{"compound": "amorphous In-Ga-Zn oxide (In:Ga:Zn = 3:2:1)", "system": "In atom (neighbours O at 2.03, 2.07, 2.20 and 2.21 Å; H at 1.86 Å; nearest metal Ga at 3.10 Å; 1.86 Å from the defect) at interstitial H (charge -1; as H on metal; nearest metals In at 1.9 Å, In at 2.2 Å, In at 2.7 Å, In at 2.8 Å and Ga at 2.9 Å)", "method": "r2SCAN", "remark": "such values missed their lab check, which had only other elements; a learned potential made the glass; usually not the lowest form at this charge; the sign means little, as η is near 1", "quadrupole coupling C_Q of ¹¹⁵In [MHz]": 236, "field-gradient asymmetry η": 0.97}
{"compound": "the aqueous cleavage of the Si-N bond of Si(NH2)2(OH)-NHSiH3 (a cluster model of silicon nitride) by HF2⁻", "system": "4 further explicit waters, etchant at 1 mol/L, associative path", "method": "LC-ωPBE-D3(BJ)/SMD//B3LYP-D4", "remark": "this method missed its lab check; the change with temperature is unreliable; probably overstates the barrier, as another protonated group would leave first; ωB97M-V's Si-N barriers are far below those from measured etch rates", "log10 of the Eyring rate per bond in s⁻¹ (80 °C, 1 mol/L of etchant)": 2.8}
{"compound": "a-Ga2O3", "system": "Ga atom (bonded to 4 O; 3.45 Å from the defect) at an O vacancy with one H 3.0 Å away (charge -1; as H on metal; the missing O was bonded to 3 Ga; the metals nearest to the vacant site are Ga at 1.5 Å, Ga at 1.8 Å, Ga at 2.3 Å, Ga at 3.2 Å and Ga at 3.5 Å)", "method": "r2SCAN", "remark": "such values missed their lab check; a learned potential made the glass; metals trap two of the electrons", "quadrupole coupling C_Q of ⁷¹Ga [MHz]": -23.6, "field-gradient asymmetry η": 0.46}
{"compound": "zinc-blende BAs", "system": "Sr incorporated on the B sublattice (Sr_B)", "method": "DD-RSH-CAM", "remark": "not converged with the cell's size; this method missed its lab check", "transition level above valence band (+1/0) [eV]": 0.36, "transition level below conduction band (+1/0) [eV]": 1.43}
{"compound": "a-In-Zn-O (cation ratio In:Zn = 2:1)", "system": "O atom (neighbours Zn at 1.98 Å (which has 4 O), In at 2.15 Å (5 O), In at 2.21 Å (6 O), In at 2.22 Å (5 O)), defect-free, quenched sample 8, 1 eV broadening, energy scale calibrated to ZnO's measured peak", "method": "r2SCAN with half a core hole", "remark": "not checked against measurements; a learned potential made the glass", "peak cross-section of the O K-edge absorption (1st of 2 peaks) [Mb]": 0.99, "peak cross-section of the O K-edge absorption (2nd of 2 peaks) [Mb]": 1.17}
{"compound": "amorphous Si3N4 with 4.3 NH2/nm² and 4.3 NH/nm²", "system": "band of the symmetric N-H stretch of NH2 bonded to Si (the lower in wavenumber of 2 such; one mode per cell) at the reacting site after the step N-H* + SiMe3(NMe2) → N-SiMe3* + HNMe2, 1.2 nm² cell", "method": "PBEsol", "remark": "not checked against measurements; one small patch, and a learned potential made the glass; the product may have lower forms; rough, from few k-points", "infrared intensity (per cell, summed over both in-plane directions) [km/mol]": 75}
{"compound": "a-Ga-Zn-O (cation ratio Ga:Zn = 5:1)", "system": "O atom (bonded to 3 Ga; 2.94 Å from the defect) at an O vacancy (charge 0; the missing O was bonded to 2 Ga and 1 Zn; nearest metals Ga at 1.4 Å, Ga at 1.6 Å, Zn at 2.3 Å, Ga at 2.8 Å and Ga at 3.2 Å)", "method": "r2SCAN", "remark": "not checked against measurements; a learned potential made the glass; with the core hole its sign may differ", "initial-state O 1s binding-energy shift (relative to its element's mean in the defect-free film) [eV]": 0.22, "initial-state O 1s binding-energy shift (relative to the same atom without the defect) [eV]": -0.24}
{"compound": "unmodified palladium (111)", "system": "ordered monolayer of the phosphonic acid C18H39O3P (R-PO(OH)2 → RPO3H* + ½ H2, R = octadecyl), 3.81 molecules per nm², 1 per cell", "method": "rev-vdW-DF2", "remark": "r2SCAN+rVV10's magnetism here may be an artefact", "number of gauche bonds in the tails [per cell]": 0, "mean number of bonds to the surface [per molecule]": 2, "mean bond length from the molecule's O to the surface's Pd [Å]": 2.13}
{"compound": "amorphous In-Ga-Zn oxide (In:Ga:Zn = 1:1:2)", "system": "Zn atom (neighbours O at 1.85, 1.87 and 1.96 Å; nearest metal Zn at 2.94 Å; 2.37 Å from the defect) at an O vacancy (charge +2; the missing O was bonded to 4 Zn; nearest metals Zn at 1.9 Å, Zn at 2.2 Å, Zn at 2.4 Å, Zn at 2.7 Å and Zn at 2.9 Å)", "method": "HSE06 ΔSCF on r2SCAN geometries", "remark": "not checked against measurements; a learned potential made the glass; without the cell's charged background, about 0.2 eV higher per unit of positive charge", "core-level Zn 2p binding-energy shift (relative to its element's mean in the defect-free film) [eV]": 0.47}
{"compound": "hydroxylated anatase TiO2(001), with 4.7 terminal OH per nm²", "system": "recoil ejection of Ti(OH) from the surface, kick along the outward normal to the group Ti(OH) as a whole, which has 4 Ti-O bonds to the surface and whose Ti lies 2.25 Å below the highest atom, 1.28 nm² cell at 0 K", "method": "r2SCAN molecular dynamics", "remark": "not checked against measurements; the threshold for a recoil of one of its atoms alone could be quite different", "threshold recoil energy (at which the Ti leaves as TiO(OH)) [eV]": 15.9}
{"compound": "polar orthorhombic (Pca21) ZrO2 with Sn on 6.25% of the cation sites", "system": "(001) film at 0% biaxial strain, one quasi-random Zr30Sn2O64 cell, uniform polarization reversal with oxygen crossing the cation planes, through Pbcm", "method": "HSE06 on r2SCAN+rVV10 geometries", "remark": "not checked against measurements", "switching barrier [meV per formula unit]": 167.8}
{"compound": "diamond (C)", "system": "H interstitial defect adjacent to a substitutional Be dopant (H_i–Be_C), charge -1, atom: C with 3 C at 1.51 Å and 1 Be at 1.59 Å, 1.6 Å from the defect", "method": "HSE06 ΔSCF on r2SCAN geometries", "remark": "such values missed their lab check; one k-point can split like atoms by about 0.3 eV", "core-level C 1s binding-energy shift (relative to the perfect crystal) [eV]": -3.22}
{"compound": "amorphous In-Ga-Zn oxide (In:Ga:Zn = 1:3:2)", "system": "O atom (bonded to 2 In and 1 Ga; 2.82 Å from the defect) at an O vacancy holding one H (charge +1; as H on metal; the missing O was bonded to 2 In, 1 Ga and 1 Zn; nearest metals In at 2.0 Å, Zn at 2.1 Å, In at 2.4 Å, Ga at 3.0 Å and Ga at 3.3 Å)", "method": "HSE06 on r2SCAN geometries", "remark": "such values missed their lab check; a learned potential made the glass", "quadrupole coupling C_Q of ¹⁷O [MHz]": 5.39}
{"compound": "amorphous In-Ga-Zn-O (In:Ga:Zn = 3:1:2)", "system": "O atom (bonded to 2 In and 1 Zn; 2.65 Å from the defect) at an O vacancy (charge +2; the missing O was bonded to 1 In, 1 Ga and 1 Zn; nearest metals Zn at 1.8 Å, Ga at 2.0 Å, In at 2.6 Å, In at 3.3 Å and In at 3.4 Å)", "method": "HSE06 on r2SCAN geometries", "remark": "such values missed their lab check; a learned potential made the glass; the structure isn't a minimum in HSE06", "quadrupole coupling C_Q of ¹⁷O [MHz]": 4.98}
{"compound": "one additional Ag atom in an sp²-bonded amorphous BN network", "system": "mean over cells' lowest sites", "method": "HSE06 on r2SCAN geometries", "remark": "not checked against measurements; the glass is a bond-switching model; the guest binds to a flaw of the glass in some cells; a charge between them is left out, as it didn't stay on the guest", "transition level above valence band (+1/-1) [eV]": 2.35}
{"compound": "GaAl3P4", "space_group": "P-43m, No. 215", "system": "Fe incorporated on the Ga sublattice (Fe_Ga), an ordered alloy, in the growth that favours it most, with chemical potentials relative to the elements of -0.51 eV for Fe and -0.66 eV for Ga", "method": "r2SCAN with HSE06 band edges", "remark": "not converged with the cell's size; not checked against measurements", "formation energy with Fermi level at valence band top (charge +1) [eV]": 1.57}